PBEsol run on Sr₄AlTaO₈ (#12), N dopant on an O site (N_O) (next to 1 Ta), doped with 6.25% nitrogen finished: net spin magnetization integrated over the cell = 1 μB, largest local spin magnetic moment μ_spin = 0.830 μB
r2SCAN run on LiSi2N3 (Cmc21), neutral Si vacancy, 36-atom cell finished: net spin magnetization integrated over the cell = 4 μB, largest local spin magnetic moment μ_spin = 1.062 μB
MS2 run on Ge5Si3 (P3m1), neutral H interstitial, 32-atom cell (remark: doubtful) finished: net spin magnetization integrated over the cell = 0.000 μB, largest local spin magnetic moment μ_spin = 0.000 μB
r2SCAN+D3(BJ)-ATM run on SnSiO₄ (#20), neutral missing Sn atom (v_Sn), 24-atom supercell finished: net spin magnetization integrated over the cell = 4 μB, largest local spin magnetic moment μ_spin = 0.686 μB
LDA run on ScAl₃O₆ (#146), neutral missing Sc atom (v_Sc), 40-atom supercell finished: net spin magnetization integrated over the cell = 3 μB, largest local spin magnetic moment μ_spin = 0.372 μB
PBE run on lead zirconate titanate 50/50 (#25), In dopant on a Pb site (In_Pb), 1-in-8 replacement finished: net spin magnetization integrated over the cell = 1 μB, largest local spin magnetic moment μ_spin = 0.719 μB
PBE run on Ge₃Si₃N₈ (#174), neutral N antisite on the Si site (N_Si), 28-atom supercell (remark: doubtful) finished: net spin magnetization integrated over the cell = 0.499 μB, largest local spin magnetic moment μ_spin = 0.141 μB
SCC-DFTB+LJ (tight binding) run on carbon, N on a lattice site (N_C) in a sheet, doped with 12.5% nitrogen (remark: doubtful) finished: net spin magnetization integrated over the cell = 0.000 μB, largest local spin magnetic moment μ_spin = 0.000 μB
r2SCAN run on In₂Al₂P₃As (#160), Cd dopant on an Al site (Cd_Al) (next to 3 As and 1 P), 1-in-8 replacement (remark: doubtful: the moment doesn't fit the electron count, so bands are partly filled on this k-mesh) finished: net spin magnetization integrated over the cell = 0.556 μB, largest local spin magnetic moment μ_spin = 0.075 μB
PBE run on LiTaO3 (Cmcm), F substituting for O (next to 2 Li and 1 Ta), 8.33% F (remark: doubtful) finished: net spin magnetization integrated over the cell = 0.995 μB
PW91 run on caesium calcium hydride (#166), neutral missing Cs atom (v_Cs), biaxially strained by -1% in the (111) plane (ordered-cell indices), supercell of 45 atoms (remark: doubtful) finished: net spin magnetization integrated over the cell = 0.030 μB, largest local spin magnetic moment μ_spin = 0.001 μB
LDA run on tungstic oxide (#129), neutral O self-interstitial (Oᵢ), 32-atom supercell (remark: doubtful: the moment doesn't fit the electron count, so bands are partly filled on this k-mesh) finished: net spin magnetization integrated over the cell = 2.222 μB, largest local spin magnetic moment μ_spin = 1.808 μB
PBEsol run on β-trisilicon tetranitride, neutral missing Si atom (v_Si), 28-atom supercell (remark: doubtful: the moment doesn't fit the electron count, so bands are partly filled on this k-mesh) finished: net spin magnetization integrated over the cell = 3.75 μB, largest local spin magnetic moment μ_spin = 0.346 μB
r2SCAN run on potassium metastannate (#62), neutral missing Sn atom (v_Sn), 24-atom supercell finished: net spin magnetization integrated over the cell = 2 μB, largest local spin magnetic moment μ_spin = 0.416 μB
PBEsol run on FeAsS (P21/c), neutral Fe-on-S antisite, 36-atom cell (remark: doubtful) finished: net spin magnetization integrated over the cell = 2 μB
PW91 run on MgCdZn₄O₆ (#8), neutral missing Zn atom (v_Zn) (site 3 of 4), 36-atom supercell finished: net spin magnetization integrated over the cell = 1.988 μB, largest local spin magnetic moment μ_spin = 0.358 μB
r2SCAN+rVV10 run on MgZnSiO₄ (#74), B dopant on a Si site (B_Si), 1-in-8 replacement finished: net spin magnetization integrated over the cell = 1 μB, largest local spin magnetic moment μ_spin = 0.101 μB
PBEsol run on chromic fluoride (#167), Mn dopant on a Cr site (Mn_Cr), 1-in-8 replacement finished: net spin magnetization integrated over the cell = 25 μB, largest local spin magnetic moment μ_spin = 3.890 μB
HSE06 run on Mg₂CdZnS₄ (#160), Cl dopant on a S site (Cl_S) (next to 3 Mg and 1 Zn), 1-in-16 replacement (remark: doubtful) finished: net spin magnetization integrated over the cell = 0.499 μB, largest local spin magnetic moment μ_spin = 0.101 μB
mBJ run on K₂TaNbO₆ (#5), N dopant on an O site (N_O) (site 1 of 5), 1-in-18 replacement finished: net spin magnetization integrated over the cell = 1 μB, largest local spin magnetic moment μ_spin = 0.584 μB
WC run on monoclinic HfO2 (P21/c), F substituting for O (4-fold site), 12.5% F finished: net spin magnetization integrated over the cell = 1 μB, largest local spin magnetic moment μ_spin = 0.080 μB
PBE run on Cd₅ZnSSe₅ (#156), neutral missing Cd atom (v_Cd) (site 3 of 5), 36-atom supercell (remark: doubtful: the moment doesn't fit the electron count, so bands are partly filled on this k-mesh) finished: net spin magnetization integrated over the cell = 0.641 μB, largest local spin magnetic moment μ_spin = 0.076 μB
PBE run on YInO3 (R3c), Ce substituting for In, 12.5% Ce finished: net spin magnetization integrated over the cell = 1 μB, largest local spin magnetic moment μ_spin = 1.034 μB
revTPSS run on GaAl3N4 (P-43m), C substituting for N, 1 in 16 finished: net spin magnetization integrated over the cell = 1 μB, largest local spin magnetic moment μ_spin = 0.257 μB